| Formula | System | Theory | Remark | Result |
|---|---|---|---|---|
| NO substituting for Se in freestanding monolayer 2H-MoSe2 | - | r2SCAN+rVV10 | the same atoms are lower as another defect; a lower bound, as the guest's own compounds aren't counted; not checked against measurements | charge-neutral formation energy, Mo-rich limit, with N2 and O2 molecules as the N and O references -0.04 eV; charge-neutral formation energy, Se-rich limit, with N2 and O2 molecules as the N and O references 0.99 eV |
| orthorhombic Pca2_1 Hf0.5Zr0.5O2 with Gd and Ga on 3.12% and 3.12% of the cation sites and compensating V_O on 1.56% of the O sites | stress-free, one quasi-random Hf15Zr15GdGaO63 cell, uniform polarization reversal with oxygen crossing the cation planes, through Pbcm | r2SCAN meta-GGA | not checked against measurements | barrier height for polarization switching 146.7 meV per formula unit; energy of the switched state referenced to the as-built state, dopants staying on the same sites 6.5 meV per formula unit; Psp (half the switching charge along c) 69.2 μC/cm2 |
| germanium dangling bond with two O back-bonds and one Ge back-bond near the GeO2/Ge(001) interface (model no. 2) | 1.1 Å into the amorphous GeO2 from interface 1, total charge 0, reaction: Ge• + HF → Ge-F + H | r2SCAN+rVV10 | one path at one site in one model; an end point may not be fully relaxed; the path dips below its start; not checked against measurements | initial-state energy relative to the isolated neutral dangling bond and gas-phase HF -0.41 eV |
| reaction ZnCl(NSi2H6)(g) → ZnCl(g) + NSi2H6(g) | - | r2SCAN-D4//ωB97X-D3(BJ) | not checked against measurements | bond dissociation energy (BDE) at 0 K 3.65 eV |
| fluorinated In2O3(111) surface of the bixbyite phase at a F coverage of 3.4 nm⁻² | reaction In(NH3)2* + 3 F* → In vacancy + InF3(NH3)2(g) at a top In atom (originally bonded to 3 O and 3 F), 1.78 nm² cell | rev-vdW-DF2//r2SCAN+rVV10 | not checked against measurements; a state may be metastable | energy cost of releasing the etch product from the surface into the gas phase 2.93 eV |
| surface-fluorinated α-Al2O3(0001) bearing 15.3 bridge-bonded F per nm² | surface F atom (bonded to Si of the adsorbate; 2.2 Å above the adsorbate-free surface's top heavy atom) beside reacted SiH2 (turned into FH2Si (with F from the slab, on Al)), coverage 0.73 per nm² | r2SCAN ΔSCF on r2SCAN+rVV10 geometries | its lab check passed, but had no case like this; other products may be lower | F 1s XPS binding energy referred to the vacuum level of the surface before adsorption and calibrated to a single measured peak 691.31 eV |
| gas-phase reaction W(CO)5(N2) → W(CO)4(N2) + CO | - | PBE0-D3(BJ) | this method missed its lab check | enthalpy of bond dissociation at 298 K 194.2 kJ mol⁻¹; reaction entropy at a temperature of 298 K and a pressure of 1 bar 165 J/(mol K) |
| Hf0.5Zr0.5O2 with the monoclinic P21/c structure, La acceptors on 12.5% of the cation sublattice, O-site vacancies (3.12%) providing charge compensation | clamped to the polar phase's (001) plane at +2% biaxial strain, in its own lowest orientation, one quasi-random Hf14Zr14La4O62 cell | r2SCAN+rVV10 | - | mean Born dynamical charge of La 4.28 e; mean Born dynamical charge of Hf 5.14 e; mean Born dynamical charge of Zr 5.20 e; mean Born dynamical charge of O -2.61 e |